1. SrBaNaO6I [F-43m]: DFT (LDA) (remark: doubtful: the cell and its end members may not have kept one structure) enthalpy of mixing ΔH_mix from the Fm-3m end members NaBa2O6I and NaSr2O6I 6.278 meV per atom